DFT results

1. Cs2KGaI4 (P2/m, monoclinic): r2SCAN + spin-orbit coupling magnitude of the valence-band spin splitting 0.00 meV, linear-in-k valence-band spin-splitting parameter 0.00 eV Å, magnitude of the conduction-band spin splitting 0.00 meV, spin-splitting coefficient α for conduction electrons 0.00 eV Å